DFT results

TiO2 in the rutile structure with Hf occupying 4 of the Ti sites in 8 formula units, single quasirandom supercell with Cm symmetry at zero stress, a ≤ b along the ideal rutile axes
functional: DFT (LDA)
remark: not checked against measurements; the cell is polar, so this may be a frozen ferroelectric's response; undoped rutile TiO2 comes out much too soft; includes local shifts around the defects
ionic contribution to the polarization based on formal charges: 8.2 μC/cm²

SiO2 glass with six Si atoms per OH group (represented by Si36O75H6), reaction Si-O + HCl → Si-Cl + H-O of one molecule with one Si-O bond, scission of a representative 1.6 Å bond, with 4 O around the attacked silicon and 2 Si subtending 150° at the leaving oxygen
functional: PBE0-D3(BJ) on r²SCAN+rVV10 geometries
remark: barely checked against measurements; the glass is a bond-switching model; probably about 0.2 eV too low, to judge by coupled cluster on molecules
transition-state energy relative to the gas-phase molecule and pristine glass: 1.72 eV
ΔE‡ relative to the molecule's lowest minimum beside the bond: 2.15 eV

Si substituting for Co at the Σ3 (112)[1-10] symmetric tilt grain boundary in fluorite CoSi2, boundary loaded with 0.96 solute atoms per nm²
functional: r²SCAN + Landauer transport
remark: this method missed its lab check on pure metals' clean boundaries; may not be converged
added area-specific resistance vs. the undoped boundary: -0.45 fΩ m²
area-normalized resistance: 1.26 fΩ m²
electron reflection coefficient R (mean): 50.6 %
G/A (Landauer): 0.4009 ×10¹⁵ S/m²

the gas-phase dissociation AlCl2(NCO)⁺ → AlCl(NCO)⁺ + Cl
functional: ωB97M-V//ωB97X-D3(BJ)
remark: not checked against measurements
dissociation energy (T = 0 K): 1.70 eV

amorphous oxide with a metal composition of In:Ga:Zn = 2:1:1, O atom (bonded to 2 In, 1 Ga and 1 Zn; 2.50 Å from the defect) at interstitial H (charge -1; as H on metal; nearest metals Ga at 1.9 Å, In at 2.0 Å, Zn at 2.5 Å, In at 3.0 Å and In at 3.1 Å)
functional: DFT (r2SCAN)
remark: such values missed their lab check; a learned potential made the glass; usually not the lowest form at this charge
C_Q(¹⁷O): 1.72 MHz
EFG tensor asymmetry: 0.82

uncovered (110) face of molybdenum, surface Mo atom (bonded to 10 Mo, and to C and O of the adsorbate; level with the adsorbate-free surface's top heavy atom; one of 6 alike) beside the adsorbed product of the step Mo(CO)6 → Mo(CO)5* + CO*, surface coverage 0.89 nm⁻²
functional: r²SCAN on r²SCAN+rVV10 geometries
remark: the product may have lower forms
ground-state Bader charge of Mo: 0.27 e
Bader charge on core-ionised Mo, counting the hole's positive charge: -0.17 e
full span of initial-state Mo 3d5/2 XPS shifts within the set of like atoms (highest − lowest): 0.30 eV

pristine W(110) against AlN(0001) whose top-layer Al atoms carry NH2 (75%) or NH3 (25%), initial uptake of tetrakis(dimethylamido)hafnium after the inhibitor butanal (100 Pa; a layer with a one-molecule gap in each cell wherever it stays), precursor partial pressure 10 Pa
functional: transition-state theory on rev-vdW-DF2//r²SCAN+rVV10 (no better than guessing on published processes)
remark: this method missed its lab check on sticking probabilities; first steps on ideal surfaces, not a film's selectivity; this approach missed its lab check on selectivity; uptake on AlN is rough; uptake on W(110) may be too high
base-10 logarithm of the uptake rate on W(110) relative to AlN at 150 °C: 4.2
base-10 logarithm of the uptake rate on W(110) relative to AlN at 250 °C: 2.9
base-10 logarithm of the uptake rate on W(110) relative to AlN at 350 °C: 2.1

C2H4 on the Al-terminated (100) surface of RuAl
functional: detailed balance with unit sticking on optB88-vdW//rev-vdW-DF2
remark: the same calculation in rev-vdW-DF2 missed its lab check on binding energies
lg(k_des/s⁻¹) at T = 200 °C: 6.0
lg(k_des/s⁻¹) at T = 300 °C: 7.8
lg(k_des/s⁻¹) at T = 400 °C: 9.1

a free-standing (110) film of 8 cation layers cut from monoclinic (P21/c) HfO2, at -1.5% biaxial strain, bare
functional: HSE06 on r²SCAN+rVV10 geometries
remark: not checked against measurements
E_surf (mean of both faces, relative to the equally strained crystal): 1.57 J m-2
formation energy from unstrained monoclinic (P21/c) bulk: 474.9 meV per cation
excess energy of the equally strained parent bulk over the zero-strain bulk monoclinic polymorph (P21/c): 25.3 meV per cation
magnitude of the vacuum-level step across the film: 0.00 eV

WSi2 (I4/mmm), C11b structure, under a constant hydrostatic pressure of 8 GPa, in shear on (110) along [1-11], other stresses relaxed, stress and strain counted from the hydrostatic state
functional: DFT (r2SCAN)
minimum W–Si distance at maximum stress among atoms that are neighbors in the unstrained crystal: 2.51 angstrom
maximum W–Si bond length at peak stress (bonds as defined in the unstrained crystal): 2.91 angstrom
shortest interatomic distance d(Si–Si) at the highest stress for pairs that were neighbours before straining: 2.5 angstrom
longest Si–Si bond length at peak stress (bonds as defined in the unstrained crystal): 2.93 angstrom

clean (111) facet of Cu, reaction Hf(NMe2)4 → Hf(NMe2)3* + NMe2* (Hf(NMe2)4 = tetrakis(dimethylamido)hafnium) at a full inhibitor layer of butylphosphonic acid (bound by BuPO3H2 → PC4H10O3* + ½ H2; 5.4 per nm²), less one molecule per cell,, surface cell area 1.48 nm², p = 10 Pa
functional: transition-state theory on optB88-vdW//r²SCAN+rVV10
remark: not checked against measurements; a surface atom is drawn up, over an unknown barrier; from a constrained structure, not a true saddle; the inhibitors move aside, over an unknown barrier; the reference layer relaxed to a lower form; with estimated vibrations
log10(k/s⁻¹) from the adsorbed state at 250 °C: -21.8

Pca21 HfO2(001) capacitor with SrO-terminated SrVO3(001) electrodes under short-circuit boundary conditions, 8 cation planes thick, cubic perovskite SrVO3 strained to fit the film, abrupt single-domain model, polarization counted from cubic fluorite
functional: PBEsol on r²SCAN+rVV10 geometries
remark: the same calculation in HSE06 missed its lab check; the electrode is strained by up to 7.2%; sensitive to spin
electron barrier height for polarization directed away from the interface: 1.83 eV
E_C − E_F at the interface that the polarisation points towards: 2.27 eV
φ_Bp at the interface where P points from the electrode into the film: 2.62 eV
hole Schottky barrier height with polarization pointing toward the interface: 2.17 eV

zero-bias MIM junction of FE Hf0.5Zr0.5O2(111) (Pca2_1) with Ru(0001) on both sides, 6 cation planes thick, ordered alloy, at +1% biaxial strain, hcp Ru strained to fit the film, abrupt single-domain model, polarization counted from cubic fluorite
functional: TASK on r²SCAN+rVV10 geometries
remark: not checked against measurements
normal component of the electric field within the film (negative if directed against the polarisation): 1.4 MV/cm

gas-phase dissociative electron attachment e⁻ + MgCpBr → MgBr⁻ + Cp
functional: B2GP-PLYP-D3(BJ)//ωB97X-D3(BJ)
remark: not checked against measurements
thermodynamic threshold energy at 0 K: 2.03 eV

amorphous In-Ga-Zn oxide (In:Ga:Zn = 4:1:1), In atom (neighbours O at 2.16, 2.20, 2.20, 2.31 and 2.44 Å; H at 1.86 Å; nearest metal In at 3.09 Å; 1.86 Å from the defect) at interstitial H (charge -1; as H on metal; nearest metals In at 1.9 Å, In at 2.2 Å, In at 2.5 Å, In at 2.6 Å and Zn at 3.2 Å)
functional: DFT (r2SCAN)
remark: such values missed their lab check, which had only other elements; a learned potential made the glass; usually not the lowest form at this charge; includes a lasting rearrangement of the glass
¹¹⁵In nuclear quadrupole coupling constant (C_Q): 261 MHz
EFG tensor asymmetry: 0.70

Mg-substituted wurtzite GaN, 18.8% on cation sites, with 6.25% of N sites vacant to compensate, σ = 0, single SQS configuration, Ga39Mg9N45
functional: DFT (PBEsol)
remark: not checked against measurements
a-axis lattice parameter: 3.241 angstrom
unit-cell edge c: 5.228 angstrom

Co (Fm-3m), Sc on Co's site
functional: DFT (PBEsol)
remark: the same calculation in RPBE missed its lab check
elastic dipole P, with P_ij = P δ_ij (positive for expansion of the host): 10.5 eV

Y/F co-substituted tetragonal HfO2 of space group P42/nmc, with Y on 12.5% of cation sites and F on 6.25% of anion sites, σ = 0, single SQS configuration, Hf28Y4O60F4
functional: r²SCAN+rVV10
remark: the tetragonal cell is distorted, and is tetragonal only on average
mean Z* of Y: 3.91 e
mean Z* of Hf: 5.16 e
mean Z* of O: -2.57 e
mean Z* of F: -1.56 e

InGaZnO4 in the amorphous state, In atom (with a share of the trapped electrons; neighbours O at 2.19, 2.25 and 2.28 Å; nearest metal In at 2.80 Å; 1.86 Å from the defect) at an O vacancy (charge 0; the missing O was bonded to 2 In and 1 Ga; nearest metals In at 1.9 Å, In at 1.9 Å, Ga at 3.0 Å, In at 3.1 Å and Ga at 3.5 Å)
functional: LAK ΔSCF on r²SCAN geometries
remark: not checked against measurements; a learned potential made the glass
In 3d binding energy relative to the average for indium in the defect-free film: -0.15 eV

beta-Si3N4, missing Si atom (V_Si), lowest-energy configuration for each charge state
functional: hybrid DFT (HSE06)
remark: not checked against measurements
formation energy change ΔE_form at the VBM for defect charge -2 and a -1.5% hydrostatic change in cell volume: -40 meV
formation energy change ΔE_form at the VBM for defect charge -2 and a +1.5% hydrostatic change in cell volume: 17 meV
formation enthalpy change of the defect in charge state -2 with -2% equibiaxial strain in the (001) plane, Fermi energy at the valence-band edge: -333 meV
formation enthalpy change of the defect in charge state -2 with +2% equibiaxial strain in the (001) plane, Fermi energy at the valence-band edge: 120 meV
E_form(ε = -1%) − E_form(ε = 0), uniaxial σ ∥ [100], q = -2, E_F = E_V, lowest-energy orientation: -103 meV
E_form(ε = +1%) − E_form(ε = 0), uniaxial σ ∥ [100], q = -2, E_F = E_V, lowest-energy orientation: -46 meV

the reaction CH3NHCH2CH* → CH3NCH2CH* + H* on Ni/Si-terminated NiSi(111)
functional: RPBE//rev-vdW-DF2
remark: the surface itself rearranges; the barrier may be far too high, as the path may not begin at the reactant's lowest pose
E_TS − E_IS, with the adsorbed reactant as initial state: 1.03 eV

hexagonal AlN (aluminum nitride) (P6_3mc), decohesion at a (10-10) layer of interstitial hydrogen atoms, wurtzite, 1.62 H atoms/nm² (1 per 4 primitive surface cells), charge-neutral supercell, cleaved across an interlayer spacing of 1.79 Å, both faces terminated by Al and N
functional: DFT (r2SCAN)
traction at a rigid opening displacement of 0.25 Å: 36.9 GPa
traction at a rigid opening displacement of 0.45 Å: 43.0 GPa
traction at a rigid opening displacement of 0.65 Å: 40.6 GPa
traction at a rigid opening displacement of 0.9 Å: 33.5 GPa
traction at a rigid opening displacement of 1.4 Å: 18.5 GPa
traction at a rigid opening displacement of 2.2 Å: 5.76 GPa

AlH(CH3)2* + CoCl2* → AlH(CH3)2Cl* + CoCl* step on the (110) surface of CoAl with mixed Al/Co termination
functional: r²SCAN+rVV10//rev-vdW-DF2
remark: the same calculation in rev-vdW-DF2 missed its lab check; the energy of spin polarization is rev-vdW-DF2's; the program warned about an electronic state; close to its periodic image, so may depend on the cell's size; may be too high, as its change with spin is borrowed; only an estimate, as no saddle converged; the slab's lower magnetic state isn't used; further bonds break past the saddle
E_a relative to separately adsorbed reactants: 0.29 eV

Ge, Si-F pair (Si_Ge–F_i), at the measured lattice, charge +1, atom: Si with 1 F at 1.69 Å and 3 Ge at 2.38 Å, part of the defect
functional: DFT (r2SCAN)
ground-state Bader charge of Si: 0.87 e